Computed values

When an O vacancy near the interface of amorphous SiO2 on amorphous InGaZnO4 (model 2) (1.3 Å into the amorphous InGaZnO4 from interface 2) is calculated with TASK (remark: one site in one model; shallow levels aren't counted; a lower structure may be missing), the equilibrium charge state for E_F = E_VBM of a-InGaZnO4 is 2 e and the q at E_F = E_CBM of amorphous InGaZnO4 is 0.00 e. We ran r²SCAN molecular dynamics on one impact of a neutral 25 eV He atom on bare W(100) (incident along the normal, on a line that passes 1.18 Å from W at the top and 1.37 Å from W 1.5 Å below the top, slab at 0 K, depths below the host's highest atom, negative above it) (remark: one trajectory, not a mean) and found that its E_kin,proj(t = 12.3 fs) is 18.65 eV, its E_kin,proj(t = 14.5 fs) is 15.70 eV, its E_kin,proj(t = 24.7 fs) is 15.39 eV, its E_kin,proj(t = 31.7 fs) is 3.01 eV, its E_kin,proj(t = 33.1 fs) is 10.40 eV and its E_kin,proj(t = 45.1 fs) is 19.58 eV. We ran LAK on r²SCAN geometries on an O atom (neighbours Zn at 1.91 Å (which has 4 O), Zn at 1.92 Å (3 O), In at 2.07 Å (5 O); 2.58 Å from the defect) at interstitial H (charge 0; as H on metal; nearest metals Zn at 1.7 Å, Zn at 1.8 Å, Ga at 2.9 Å, In at 3.0 Å and Zn at 3.1 Å) in amorphous In-Ga-Zn oxide (In:Ga:Zn = 5:1:6) (remark: a learned potential made the glass; the structure isn't a minimum in HSE06; this form is never the stable one in HSE06) and found that its oxygen-17 isotropic hyperfine coupling (HFC) is -19.5 MHz, its principal ¹⁷O HFCC (smallest in magnitude) is -3.4 MHz, its intermediate-magnitude ¹⁷O A-tensor principal component is -3.5 MHz and its principal ¹⁷O HFCC (largest in magnitude) is -51.8 MHz. We ran HSE06 on r²SCAN geometries on an O atom (of a hydroxyl; neighbours Zn at 2.00 Å (which has 3 O), Zn at 2.01 Å (4 O), Zn at 2.02 Å (4 O); H at 1.021 Å; 1.02 Å from the defect) at interstitial H (charge -1; as a hydroxyl; nearest metals Zn at 2.4 Å, Zn at 2.5 Å, Zn at 2.5 Å, Zn at 2.6 Å and Zn at 2.7 Å) in amorphous indium-zinc oxide (1:5 In:Zn) (remark: such values missed their lab check; a learned potential made the glass; metals trap two of the electrons, and in HSE06 such forms are almost never as stable as charge +1; includes a lasting rearrangement of the glass; the sign means little, as η is near 1) and found that its electric quadrupole coupling constant C_Q of the O-17 nucleus is 3.39 MHz and its quadrupolar asymmetry parameter η_Q is 0.70. When the reaction CH3* + H* → CH4(g) (recombinative desorption) at two neighbouring top atoms (Ga-CH3 and Ga-H) on otherwise hydrogen-terminated GaN(0001) surface with one substitutional silicon atom on the nearest same-sublattice top-layer site not bonded to the reaction site (0.75 ML H coverage, 1.05 nm² surface cell) is calculated with r²SCAN+rVV10 (remark: this method missed its lab check on barriers), the activation energy is 2.71 eV and the ΔE‡_rev (adsorbed products) is 0.50 eV. We ran r²SCAN-D4//PBE0-D3(BJ) on the gas-phase reaction TaCl5(NMe3) → TaCl5 + NMe3 (remark: not checked against measurements) and found that its reaction enthalpy for bond cleavage at 298 K is 89.1 kJ/mol. When Hf,C-codoped wurtzite Al0.75Sc0.25N with 4.17% of the cation sites occupied by Hf and 4.17% of the anion sites by C (zero external stress, random alloy modelled by one Al34Sc12Hf2C2N46 SQS) is calculated with PBEsol (remark: the same calculation in r2SCAN+rVV10 missed its lab check), the k_t² is 21.8 %. We ran r2SCAN on an In atom (bonded to 5 O; 3.55 Å from the defect) at an O vacancy holding one H (charge -1; as H on metal; the missing O was bonded to 2 In, 1 Ga and 1 Zn; nearest metals In at 2.1 Å, Ga at 2.1 Å, Zn at 2.2 Å, In at 2.3 Å and Zn at 3.3 Å) in InGaZnO4 in the amorphous phase (remark: not checked against measurements; a learned potential made the glass; it may ionize in a larger cell; metals trap two of the electrons, and in HSE06 such forms are almost never as stable as charge +1; without the cell's charged background, about 0.2 eV higher per unit of positive charge; with the core hole its sign may differ) and found that its In 1s binding energy shift in the initial-state approximation, relative to the In mean in the pristine film is 0.11 eV and its In 1s binding energy shift in the initial-state approximation, relative to the same atom without the defect is 0.08 eV. When GeBr4 adsorbed on α-cristobalite SiO2(101) with 4.9 single silanols per nm² (coverage 0.61 per nm², intact) is calculated with rev-vdW-DF2//r²SCAN+rVV10 (remark: the same calculation in r2SCAN+rVV10 missed its lab check), the ΔE_ads (negative means binding) is -0.44 eV. When a suspended (001)-oriented film, 0.84 nm in thickness, of NiSi (nickel monosilicide) (Pnma, no. 62) (12 atomic layers, Si termination top and bottom, bulk-truncated d_12(Si–Ni) = 0.59 Å, ordered O adatoms (5.9 nm⁻²) on the top face only) is calculated with RPBE on rescaled r²SCAN geometries (remark: this method missed its lab check on elements' work functions), the WF (avg. of top and bottom faces) is 4.82 eV. We ran transition-state theory on ωB97M-V//r²SCAN+rVV10 with a CCSD(T) cluster correction on the reaction N-SiH2(NEt2)* + NH3 → N-SiH2(NH2)* + HNEt2 (co-reactant's ligand exchange; following N-H* + SiH2(NEt2)2 → N-SiH2(NEt2)* + HNEt2; the grafted Si is bonded to one NH of the surface) on β-Si3N4(0001) terminated with 6.0 NH2 and 6.0 NH groups per nm² (periodic surface cell, 1.50 nm²) (remark: r2SCAN+rVV10 missed its lab check on barriers) and found that its log10 of the reaction rate per free site in s⁻¹ from the gas at 1 Torr and 100 °C is -15.9, its log10 of the reaction rate per free site in s⁻¹ from the gas at 1 Torr and 200 °C is -12.2, its log10 of the reaction rate per free site in s⁻¹ from the gas at 1 Torr and 300 °C is -9.8, its log10 of the reaction rate per free site in s⁻¹ from the gas at 1 Torr and 400 °C is -8.0, its base-10 logarithm of the rate constant (s⁻¹) at 100 °C, with the adsorbed state as the initial state is -8.6 and its base-10 logarithm of the rate constant (s⁻¹) at 200 °C, with the adsorbed state as the initial state is -4.3. When MoOCl4 adsorbed on clean, unfunctionalized surface of amorphous Al2O3 (simulation cell cross-section 1.11 nm²) is calculated with HSE06-D3(BJ)//r²SCAN+rVV10 (remark: not checked against measurements; one patch of a glass that a learned potential made; the adsorbed molecule has a nearly broken bond), the molecular adsorption energy (negative if bound) is -2.47 eV. We ran PBEsol on Y solute substituting for Mo at the edge dislocation with Burgers vector 1/2⟨111⟩ in Mo (molybdenum) (Im-3m, no. 229) (b = 1/2⟨111⟩, line direction ⟨112⟩, slip plane (110), defect spacing of 7.7 Å along the line) (remark: the same calculation in r2SCAN missed its lab check in other metals) and found that its segregation energy to the dislocation, sign chosen so that positive means attraction is 1.75 eV. When the aqueous conversion of [Sn(HPO4)(OH)2]²⁻ (trigonal pyramidal, singlet, ligand bound by 1 phosphoryl O, protonated at phosphoryl O) to [Sn(PO4)(OH)]²⁻ (trigonal pyramidal, singlet, ligand bound by 2 phosphoryl O) (balanced by liquid water; ligand, in any protonation state: phosphate) is calculated with PBE0-D3(BJ)/SMD//B3LYP-D4 with no outer waters (remark: not checked against measurements), the ΔG°(25 °C) is 8.1 kJ/mol. We ran r²SCAN + transition-state theory with r²SCAN vibrations on TiSi2 (Fddd) (0.2 at.% excess Si, with a the shortest axis and c the longest) (remark: this method missed its lab check on diffusion in compounds; leaves out a mechanism that could be faster; a lower path may exist) and found that its activation energy for net-transport (not tracer) diffusion of Ti along the b axis at 300 °C is 4.30 eV, its log₁₀(D_b / cm² s⁻¹) for net Ti transport at 100 °C (non-tracer) is -60.1, its log₁₀(D_b / cm² s⁻¹) for net Ti transport at 300 °C (non-tracer) is -39.8, its log₁₀(D_b / cm² s⁻¹) for net Ti transport at 400 °C (non-tracer) is -34.2, its D_0 of Ti for net transport (not tracer), ∥ b is 0.009 cm²/s and its V_a of D_Ti parallel to the b-axis (net-transport diffusivity, not tracer) is 1.31 atomic volumes. When Al-site Mg in Al3Zr (zirconium trialuminide) (I4/mmm, no. 139) (4e sublattice of Al, Strukturbericht D0_23) is calculated with r2SCAN, the Ω_rel (supercell size: 200 sites) is 5.0 Å^3, the d_min(defect–Al) is 2.90 Å, the distance of the Mg defect atom from the centre of its site is 0.06 Å and the net atomic charge of the Mg defect atom from Bader analysis is 1.48 e. We ran HSE06 ΔSCF on r²SCAN geometries on an O atom (neighbours Zn at 2.05 Å (which has 4 O), Ga at 2.08 Å (4 O), In at 2.16 Å (6 O), In at 2.19 Å (6 O); 3.81 Å from the defect) at interstitial H (charge -1; as H on metal; nearest metals Ga at 1.8 Å, In at 2.1 Å, Zn at 2.6 Å, Zn at 2.7 Å and In at 3.0 Å) in amorphous indium gallium zinc oxide with an atomic ratio of In:Ga:Zn = 2:1:1 (remark: not checked against measurements; a learned potential made the glass; usually not the lowest form at this charge; without the cell's charged background, about 0.2 eV higher per unit of positive charge) and found that its O 1s XPS binding energy shift vs. the mean over O atoms in the defect-free film is -0.28 eV. When B on C's site next to Be on C's site in C (Fd-3m) (charge 0, nearly C3v symmetry, atom: the defect's Be, with 3 C and 1 B as neighbours) is calculated with r2SCAN, the on-site IFC along the stiffest principal axis (rest of the lattice fixed) is 30.8 eV/Å², the second-largest eigenvalue of the single-atom Hessian (all other atoms frozen) is 22.0 eV/Å² and the on-site force constant along the softest direction (all other atoms fixed) is 9.13 eV/Å². When the reaction pyridine → C5H4N* + H* (by C-H scission, with the H going to the surface's N) on clean TiN(100) (simulation cell cross-section 1.16 nm²) is calculated with r²SCAN+rVV10 (remark: this method missed its lab check on barriers; its electronic state is in doubt), the activation energy E_a referenced to the adsorbed state is 1.40 eV and the ΔE‡ relative to the separated reactants is 0.07 eV. When gaseous MnOBr2 (name: dibromooxomanganese) is calculated with ωB97M-V//ωB97X-D3(BJ) (remark: spin-contaminated), the O 2p character of the vertically ionized orbital is 67 %, the Mn 3d character of the vertically ionized orbital is 25 %, the Br 4p character of the vertically ionized orbital is 7 % and the √⟨r²⟩ of the orbital emptied upon vertical ionization is 1.4 Å. We ran LDA on wurtzite GaN with 16.7% Zn and 16.7% Zr on the cation sublattice ((0001) film, biaxial strain ε = 0%, one Ga32Zn8Zr8N48 quasirandom cell, no domain walls) (remark: not checked against measurements) and found that its elastic constant C11 is 295 GPa, its elastic constant C12 is 141 GPa, its elastic constant C13 is 121 GPa, its elastic constant C33 is 269 GPa and its elastic constant C44 is 74 GPa. We ran RPBE//rev-vdW-DF2 on SiICH2CHCH2* on Si-terminated IrSi(011) (setting with b < a < c) (remark: the same calculation in rev-vdW-DF2 missed its lab check) and found that its formation energy relative to CH4(g), SiH4(g), HI(g) and H2(g) is 1.46 eV. When tellurium adatom on a free-standing trigonal-prismatic (2H) WS2 monolayer is calculated with r²SCAN+rVV10 (remark: such values missed their lab check), the ε(+/0) − E_v is -0.23 eV, the E_c − ε(+/0) is 2.20 eV, the vacuum-aligned ε(+1/0) is -6.18 eV, the ε(0/−) − E_v is 2.31 eV, the E_c − ε(0/−) is -0.34 eV and the vacuum-aligned ε(0/-1) is -3.64 eV. When the Σ13 (111) twist grain boundary in fcc Cu is calculated with RPBE (remark: not checked against measurements), the work of separation per unit area is 1.91 J m⁻².